| formula | space group | system | functional | remark | result | measured |
|---|---|---|---|---|---|---|
| copper aluminate | I4₁/amd | - | PBEsol | doubtful | near-Fermi-level density of states (DOS, window half-width ≈ 0.4 eV) 0.445 states/eV per atom; spin polarisation of the electronic states near the Fermi level -78.53 % | - |
| zinc-blende hafnium carbide (110) | F4̄3m | 8.8 Å thin film | r2SCAN | doubtful: it includes the strain energy of another functional's geometry | specific surface energy 2.2 J/m2 | HfC (phase not stated): mean surface energy = 1.825 J/m² (1773 K, multiphase equilibrium) |
| iron(II) oxide | P4₂/mmc | - | PBE | not the ground state | unit cell dimension a 2.795 Å; c 5.201 Å; ρ 5.871 g/cm^3; mean nearest-neighbour distance 1.909 Å; shortest interatomic distance 1.909 Å | FeO (wüstite, rock-salt, Fm-3m): density = 5.5 g/cm³ |
| WSiC₂ (112̄0) | P6₃mc | 7.7 Å thin film | PBE | - | WF 4.6 eV | - |
| rock-salt scandium monocarbide (001) | - | 13.9 Å thin film | PBEsol | - | near-Fermi-level density of states (DOS, window half-width ≈ 0.2 eV) 0.754 states/eV per atom | - |
| Ta₂Mo₂S₅Te₃ | Cm | - | PBE+D3(BJ) | - | ΔH_f -0.8 eV atom⁻¹ | - |
| hafnium diselenide (001) | P2₁/c | 6.5 Å thin film | PBE | doubtful: it includes the strain energy of another functional's geometry | specific surface energy 0.3 J/m2 | - |
| KFe₂S₃ (110) | Cmcm | 6.7 Å thin film | LDA | doubtful | WF 3.9 eV | - |